Cu4RhSc (space group F-43m) by PET-OMAD-S (machine-learned potential) => lowest Γ-point phonon frequency excluding acoustic modes (imaginary reported as negative) 98.71 1/cm
KAgTiF6 (space group P312) by r2SCAN meta-GGA => lowest Γ-point phonon frequency excluding acoustic modes (imaginary reported as negative) -28.66 1/cm, mean high-frequency relative permittivity 2.219, polarization-averaged long-wavelength refractive index 1.490, optical birefringence (extraordinary minus ordinary) -0.102